DFT results

gallium nitride (GaN), P_N-Mn_Ga associate, charge +1, spin 3/2, about Cs symmetry, nucleus: Ga with 4 N at 1.92 to 1.98 Å, 2.89 Å from the atom with the most spin, mean of 2 alike; HSE06 (remark: the sign means little, as η is near 1); C_Q(⁶⁹Ga): 15.3 MHz; quadrupolar asymmetry parameter η_Q: 0.92
Mo segregant at the Ta-terminated Ir(111)/WC-type TaN(0001) coincidence interface, preferred site, area per solute 1.02 nm², surface cell ratio 16:13, relative rotation 13.9°, residual TaN strain 2.7% / 2.7%; r²SCAN (remark: an idealized interface, with no sites tried inside the TaN); r_min(Mo–Ir) measured from the solute: 2.68 Å; q_Bader of the Mo solute: 1.21 e; atomic volume of the Mo solute (Voronoi): 14.1 Å^3
pristine Ta(110), ordered monolayer of the alkyne C10H18 (R-C≡CH → RCC* + ½ H2, R = octyl), 4.35 molecules/nm², 1 per cell; r²SCAN+rVV10 on rev-vdW-DF2 geometries (remark: this kind of calculation missed its lab check; such changes were mostly too negative); Φ_coated − Φ_uncoated: -1.12 eV
argutite (germanium dioxide), Cu_Ge, spin state with total moment 3 μB for defect charge 0 and 2 μB for defect charge -1; DD-r²SCAN (remark: from an extrapolated curve; such barriers missed their lab check, and real ones can be far lower); Marcus barrier for conduction-band electron capture by the 0 charge state: 1.57 eV; classical activation energy for hole capture at charge -1, from the CC diagram: 0.01 eV; Marcus barrier height for hole trapping at the defect with charge -1: 0.01 eV
ordered Ga0.25Al0.75P (#215), substitutional vanadium on the gallium site, chemically ordered alloy, elemental reservoirs (Δμ_i = 0 for all species); HSE06 (remark: a hybrid suits this metal reservoir poorly; not checked against measurements); formation energy (E_F = E_g/2): 0.21 eV; favored charge state for the Fermi level at the gap center: 0.00 e; formation energy in the 0 charge state with the Fermi level at the valence band maximum: 0.21 eV; formation energy in the -1 charge state with the Fermi level at the valence band maximum: 2.09 eV
zirconium nitride (ZrN) (#225), palladium diffusing by the vacancy mechanism, on the N sublattice, in a pair with one N vacancy; PBEsol on r²SCAN geometries (remark: not checked against measurements; activation energies built on it missed their lab check); migration energy for three-dimensional diffusion: 3.41 eV; peak energy of the highest impurity–vacancy exchange step, measured from the most strongly bound impurity–vacancy pair: 2.52 eV
amorphous indium-gallium oxide (2:1 In:Ga), O atom (bonded to 2 In and 1 Ga; 3.64 Å from the defect) at interstitial H (charge -1; as H on metal; nearest metals Ga at 1.7 Å, In at 2.2 Å, In at 2.8 Å, Ga at 2.9 Å and Ga at 3.1 Å); r²SCAN (remark: such values missed their lab check; a learned potential made the glass; the structure isn't a minimum in HSE06; usually not the lowest form at this charge); C_Q (e²qQ/h) of ¹⁷O: 4.21 MHz; η_Q: 0.38
SiH3SiH2SiH2 adsorbed on Co-precovered (5.4 nm⁻²) Si-terminated CoSi2(111), slab cell with a surface area of 1.12 nm²; rev-vdW-DF2 (remark: this method missed its lab check on clean surfaces; an adsorbate has partly split); formation energy w.r.t. SiH4(g) + H2(g): -3.90 eV
4H-silicon carbide, Ti_Si-Be_Si associate, 4H polytype, charge -1, spin 1/2, on the hexagonal site of Si and the quasi-cubic site of Si, about C1 symmetry, nucleus: Ti with 4 C at 1.95 to 2.06 Å, part of the defect, 4.42 Å from the atom with the most spin; HSE06 (remark: transition-metal guests' couplings missed their lab check); isotropic part of the ⁴⁷Ti hyperfine tensor: -0.11 MHz; A_dip(⁴⁷Ti) (A∥ = A_iso + 2A_dip): -0.52 MHz
initially clean amorphous HfO2 in which O is replaced by 2 F, 10.0 per square nanometre, recoil ejection of HfF from the surface, outward-normal kick to the whole HfF group incl. shared ligands, 3 Hf-O, 2 Hf-F and 1 F-Hf bonds to the surface, Hf 3.39 Å below the highest atom, 1.19 nm² cell, 0 K; r²SCAN molecular dynamics (remark: not checked against measurements; a learned potential made the glass); outward E_kin of HfF3O after escape (estimate for 20.75 eV recoil): 2.56 eV; outward E_kin of HfF3O after escape (estimate for 29.2 eV recoil): 9.11 eV
pre-reaction complex of the gas-phase insertion PtCl2(CO)2 + GeH2 → Pt(GeH2Cl)Cl(CO)2, singlet state; ωB97X-D3(BJ); Pt–Cl distance (bond broken in the reaction): 2.33 Å; platinum-chlorine bond order from Mayer analysis for the bond that the reaction breaks: 0.62; r_Pt–Ge (bond formed during the reaction): 3.22 Å; platinum-germanium bond order from Mayer analysis for the bond that the reaction forms: 0.13; r_Ge–Cl (bond formed during the reaction): 2.52 Å; germanium-chlorine bond order from Mayer analysis for the bond that the reaction forms: 0.43
niobium (Nb) (#229), cleavage along the (211) plane, cleaved between atomic layers spaced 1.35 Å apart; r²SCAN (remark: not checked against measurements; r2SCAN probably overstates the clean faces' magnetism); Griffith work of fracture after relaxation in a 1×1 in-plane cell (both fracture surfaces together): 5.05 J m⁻²; ideal work of separation W_sep to create two unrelaxed surfaces: 5.32 J m⁻²; maximum traction under rigid separation: 27.6 GPa; separation δ at maximum traction: 0.8 Å; ideal work of separation per severed bond (no relaxation): 0.56 eV
CaF2 (Fm-3m), O on F's site next to O on F's site, in its lowest form at each charge; r²SCAN (remark: the supercell may bias an open shell's anisotropy; not checked against measurements); lowest principal value of the elastic dipole tensor for q = +1, E_F = E_VBM (positive = expansive): 0.8 eV; P_2 (principal elastic dipole components ordered P_1 ≤ P_2 ≤ P_3, positive = expansive), q = +1, E_F = E_VBM: 4.0 eV; highest principal component of the elastic dipole tensor, P_max (charge state +1, Fermi level at the valence band maximum, positive for expansion of the host): 7.4 eV
atomic Cl adsorbed on Si-terminated Mo3Si(110) precovered with 7.4 Br per nm², 1.35 nm² cell; rev-vdW-DF2 (remark: this method missed its lab check on clean surfaces); binding energy to the surface (negative if bound): -2.45 eV; shift in adsorption energy vs. the clean surface (positive if weaker): 0.89 eV
transition state of the gas-phase protolysis Ir(CH2CHCHCH2)Cp + N2H4 → Ir(CH2CHCHCH2)(NH2NH) + CpH, reaction path with 2S+1 = 1; ωB97X-D3(BJ); abs(ν_imag): 1525 cm-1; total Hirshfeld charge of the reactant 1 fragment: -0.22 e
La2O3(0001) (hexagonal, hydroxylated, 10.0 OH/nm²), band of the antisymmetric La-O stretch of O bonded to three La and Mo (mixed with the bend of OH bonded to three La; skeletal bend at Mo bonded to Cl and four O; one mode per cell) at the reacting site after the step O-H* + MoO2Cl2 → O-MoO2Cl* + HCl, 1.2 nm² per periodic cell; r²SCAN+rVV10 (remark: one of several forms of this termination; the product may have lower forms); average length of the stretching bonds: 2.580 Å; interatomic force constant along the bond axis, from the Cartesian Hessian: 1.2 eV/Å²